Simulation summary

The (11-20) facet of K2Hg2AsSb (P3m1) (d_slab = 4.7 Å) was studied in r2SCAN+D4, where its surface energy equals 0.36 J/m². Within HISS, the (110) surface of Hf2NiC (Cmcm) (13.1 Å film) (remark: doubtful: it includes the strain energy of another functional's geometry) is found to have a surface energy of 2.85 J/m². The (001) facet of TiSe2 (Fd-3m) (d_slab = 7.5 Å) was studied in vdW-DF3-opt2, where its surface energy equals 0.55 J/m². Within r2SCAN+SOC, the (100) facet of Ta2WB2 (P4/mbm) (d_slab = 9.1 Å) is found to have a surface energy of 3.94 J/m².